Simulation summary

a thermal average over PBEsol's bands (fitted to HSE06's, with spin-orbit coupling) run on PbI2 (P6_3/mmc, no. 194), carriers: electrons finished: HSE06 conductivity effective mass of electrons = 0.813 m_e
DFT (r2SCAN) run on Co2MgGe2 (I4/mmm, no. 139) finished: mean atomic volume = 15 Å^3/atom
Boltzmann equation in PET-MAD, on a structure that the potential relaxed and DFT didn't run on half-Heusler PdScSb, temperature: 300 finished: Tr(κL)/3 at room temperature (BTE, ML interatomic potential) = 14.31 W/(m·K), κph at room temperature along the most thermally conductive direction, from the BTE using a machine learning potential (MLP) = 14.31 W/(m·K), smallest principal value of the MLIP-based BTE lattice thermal conductivity tensor at room temperature = 14.31 W/(m·K), ratio of maximum to minimum directional lattice thermal conductivity at room temperature from the Boltzmann transport equation with a machine learning interatomic potential = 1.00, mean phonon thermal conductivity κph at room temperature for isotopically pure material (Boltzmann transport, machine-learned force field) = 14.70 W/(m·K), MLIP-BTE average phonon linewidth normalized by frequency at room temperature = 0.5 %
r²SCAN+rVV10 run on AuSiP (R3m, no. 160) finished: lowest Γ-point optical vibrational wavenumber = 108 cm⁻¹, frequency of the highest optical mode at the Γ point (LO–TO splitting included) = 571 cm⁻¹
r²SCAN+rVV10 run on KBF4 (F-43m, no. 216) finished: lowest Γ-point optical vibrational wavenumber = -85 cm⁻¹, frequency of the highest optical mode at the Γ point (LO–TO splitting included) = 1157 cm⁻¹
DFT (r2SCAN) run on Pb2InSe2Br (Imm2) finished: density = 6.75 g/cc, signed distance to the hull of all other phases (positive above) = 74 meV atom⁻¹, E_coh = 3.05 eV per atom, DOS at EF = 0.01 per eV per atom
DFT (r2SCAN) run on InPtPd2 (I4/mmm, no. 139) finished: mean atomic volume = 16 Å^3/atom
DFT (r2SCAN) run on TlCsF4 (P4/mmm, no. 123) (remark: without LO-TO splitting) finished: highest optical phonon frequency at Γ = 471 cm⁻¹
r²SCAN+rVV10 run on GaGeSe (P-3m1, no. 164) finished: calculated bandgap energy = 0.7 eV
DFT (r2SCAN) run on CuNb3B4 (Pmmm, no. 47) finished: calculated bandgap energy = 0.0 eV
r²SCAN+rVV10 run on GaSiTe (R-3m, no. 166) finished: mean atomic volume = 27 Å^3/atom
hybrid DFT (HSE06) run on PdBe2S3 (P-4m2, no. 115) finished: calculated bandgap energy = 2.1 eV